compound; case; theory; remark; activation barrier with respect to the separately adsorbed reactants [eV]
surface reaction MoO2Cl2* + B* ⟶ MoO2Cl* + BCl* on the Mo(321) slab; -; r2SCAN+rVV10//rev-vdW-DF2; "the same calculation in rev-vdW-DF2 missed its lab check; only an estimate, as no saddle converged"; 1.34
bimolecular surface reaction of N(CH3)2 and CH3OH adsorbates to HN(CH3)2 and CH3O adsorbates on the (110) face of tungsten; -; optB88-vdW//rev-vdW-DF2; the same calculation in rev-vdW-DF2 missed its lab check; 0.43
reaction Ir(hfac)* + O* → Ir(CF3C(O)CC(CF3)O)* + OH* on Ir(111); hfac: hexafluoroacetylacetonate; RPBE//rev-vdW-DF2; the barrier may be too low, as DFT didn't follow the whole path; 2.95
the reaction Ru(dmpd)* + O* → Ru(CH3C(CH)CHC(CH2)CH3)* + OH* on Ru(10-15); dmpd: 2,4-dimethylpentadienyl; r2SCAN+rVV10//rev-vdW-DF2; the same calculation in rev-vdW-DF2 missed its lab check; 1.73
conversion of the adsorbates Al(N(CH3)2)2 and CuCl into the adsorbates Al(N(CH3)2)2Cl and Cu on θ-CuAl2(001) terminated by aluminum; -; r2SCAN+rVV10//rev-vdW-DF2; "the same calculation in rev-vdW-DF2 missed its lab check; the barrier may be too low, as DFT didn't follow the whole path"; 0.63
the reaction (EtCp)* + O* → cyclo[C(CHCH3)CHCHCHCH]* + OH* on Co(0001); -; rev-vdW-DF2; this method missed its lab check; 1.13
conversion of adsorbed MoBr4 and adsorbed SiH3 into adsorbed MoBr3 and adsorbed SiH3Br on Si-terminated Mo3Si(110); -; rev-vdW-DF2; "this method missed its lab check; only an estimate, as no saddle converged"; 0.96
surface reaction CH3C* + O* ⟶ CH2C* + OH* on the Rh(211) slab; -; rev-vdW-DF2; this method missed its lab check; 0.82
formation of Al(N(CH3)2)2Br* and TaBr4* from Al(N(CH3)2)2* and TaBr5* on the Al termination of Al3Ta(110); -; r2SCAN+rVV10//rev-vdW-DF2; "the same calculation in rev-vdW-DF2 missed its lab check; only an estimate, as no saddle converged; further bonds break past the saddle"; 0.28
elementary step AlH3F* + TiF3* → TiHF3* + AlH2F* on the Al-terminated (110) surface of γ-TiAl; -; rev-vdW-DF2; "this method missed its lab check; a bond is so stretched that an adsorbate may be little more than its pieces; the barrier may be far too high, as the path may not begin at the reactant's lowest pose; the path may not begin at the reactant's pose"; 0.69
surface reaction CH3C(O)NC* + O* ⟶ CH2C(O)NC* + OH* on the Ni(111) slab; -; r2SCAN+rVV10//rev-vdW-DF2; the same calculation in rev-vdW-DF2 missed its lab check; 1.13
ScCp2Cl dechlorination (ScCp2Cl* + AlH2* → ScCp2* + AlH2Cl*) over Al/Sc-terminated Al3Sc(111); -; RPBE//rev-vdW-DF2; -; 0.80
the reaction Cu(cod)* + O* → Cu* + cyclo[CH(O)CH2CH2CHCHCH2CH2CH]* on Cu(111); cod: 1,5-cyclooctadiene; optB88-vdW//rev-vdW-DF2; "the same calculation in rev-vdW-DF2 missed its lab check; the saddle is only one stage's, and another may be higher; the barrier may be too low, as DFT didn't follow the whole path; DFT didn't follow the whole path"; 1.25
surface reaction TiBr2* + H* → TiBr* + HBr* on the Al-terminated Al3Ti(110) surface; -; r2SCAN+rVV10//rev-vdW-DF2; the same calculation in rev-vdW-DF2 missed its lab check; 2.14
Langmuir–Hinshelwood reaction HI(a) + O(a) → OH(a) + I(a) on the Si-terminated (011) face of PtSi (Miller indices for b < a < c); -; RPBE//rev-vdW-DF2; the surface itself rearranges; 0.08
surface reaction AlH(CH3)2Cl(ads) + CoCl(ads) → AlH(CH3)Cl(ads) + Co(CH3)Cl(ads) on Al/Co-terminated CoAl(110); -; RPBE//rev-vdW-DF2; "the program warned about an electronic state; a lower minimum lies just before the saddle; only an estimate, as no saddle converged; further bonds break past the saddle"; 0.97